Task: estimate the HISS result for Cu_Si in alpha-quartz SiO2 (space group P3221, trigonal) (net spin 2 μB at charge -1 and 1 μB at charge -2) (remark: such barriers missed their lab check, and real ones can be far lower).
Answer: Marcus capture barrier (electron capture at charge -1) 2.08 eV

Q: What does r2SCAN give for a nearest-neighbor H_i–F_i pair in monoclinic HfO2 (space group P21/c, monoclinic) (net spin 1 μB at charge +1 and 0 μB at charge 0) (remark: from an extrapolated curve; such barriers missed their lab check, and real ones can be far lower)?
A: The Marcus capture barrier (electron capture at charge +1) is 1.60 eV.

Q: What does HISS give for Ag_Si in Si (net spin 1 μB at charge 0 and 2 μB at charge -1) (remark: the spin is unsure; other motions may carry the capture; the carrier changes its orbital on the way; such barriers missed their lab check, and real ones can be far lower)?
A: The Marcus capture barrier (hole capture at charge -1) is 1.07 eV.

Q: What does r2SCAN give for a nearest-neighbor V_C–Ti_Si pair in 4H-SiC (on the hexagonal site of C and the quasi-cubic site of Si, net spin 0 μB at charge 0 and 1 μB at charge -1) (remark: the spin is unsure; a lower electronic state was found; such barriers missed their lab check, and real ones can be far lower)?
A: The Marcus capture barrier (electron capture at charge 0) is 0.22 eV and the Marcus capture barrier (hole capture at charge -1) is 0.71 eV.

Task: estimate the r2SCAN result for Mn on La's site in hexagonal La2O3 (space group P-3m1) (net spin 3 μB at charge +1 and 4 μB at charge 0, in a metastable form at charge 0) (remark: one charge is never the lowest (negative U); the host also self-traps holes; such barriers missed their lab check, and real ones can be far lower).
Answer: Marcus capture barrier (hole capture at charge 0) 0.00 eV

Task: estimate the DD-r²SCAN result for interstitial Si in beta-Si3N4 (space group P63/m) (net spin 1 μB at charge +1 and 0 μB at charge 0) (remark: the spin is unsure; such barriers missed their lab check, and real ones can be far lower).
Answer: Marcus capture barrier (electron capture at charge +1) 0.79 eV

Task: estimate the r2SCAN result for Pd_Zn in ZnO (net spin 2 μB at charge +2 and 3 μB at charge +1) (remark: a lower electronic state was found; one vibration describes it poorly; one charge would lose its carrier to a band; from an extrapolated curve; such barriers missed their lab check, and real ones can be far lower).
Answer: Marcus capture barrier (electron capture at charge +2) 0.03 eV and Marcus capture barrier (hole capture at charge +1) 0.65 eV

Task: estimate the HSE06 result for Pd on Si's site in zinc-blende SiGe (space group F-43m) (an ordered alloy, net spin 0 μB at charge 0 and 1 μB at charge -1) (remark: the same atoms are lower as another defect; the spin is unsure; such barriers missed their lab check, and real ones can be far lower).
Answer: Marcus capture barrier (electron capture at charge 0) 0.08 eV

Q: What does DD-r²SCAN give for As_O in beta-Ga2O3 (space group C2/m, monoclinic) (on the O site with 3 Ga neighbours at a mean 1.91 Å, net spin 0 μB at charge +3 and 1 μB at charge +2, in a metastable form at charge +3) (remark: it has rearranged away from the named sites; a lower electronic state was found; one charge is never the lowest (negative U); the carrier changes its orbital on the way; such barriers missed their lab check, and real ones can be far lower)?
A: The Marcus capture barrier (electron capture at charge +3) is 0.01 eV.

Task: estimate the DD-r²SCAN result for Ga_i in monoclinic InGaZnO4 (space group P2/m, monoclinic) (with its cations ordered, net spin 1 μB at charge +2 and 0 μB at charge +1, in a metastable form at charge +2) (remark: one charge is never the lowest (negative U); the same atoms are lower as another defect; such barriers missed their lab check, and real ones can be far lower).
Answer: Marcus capture barrier (electron capture at charge +2) 0.00 eV, classical capture barrier from the configuration-coordinate curves (hole capture at charge +1) 1.28 eV and Marcus capture barrier (hole capture at charge +1) 1.55 eV

Task: estimate the r2SCAN result for a vacancy of N in wurtzite GaN (space group P63mc) (net spin 0 μB at charge +1 and 1 μB at charge 0) (remark: one charge would lose its carrier to a band; from an extrapolated curve; such barriers missed their lab check, and real ones can be far lower).
Answer: Marcus capture barrier (electron capture at charge +1) 0.21 eV and Marcus capture barrier (hole capture at charge 0) 1.11 eV

Task: estimate the HSE06 result for Mo on In's site in bixbyite In2O3 (space group Ia-3) (on the In site with 6 O neighbours at a mean 2.19 Å, net spin 1 μB at charge +2 and 2 μB at charge +1, in a metastable form at charge +2) (remark: the host also self-traps holes; such barriers missed their lab check, and real ones can be far lower).
Answer: Marcus capture barrier (hole capture at charge +1) 0.46 eV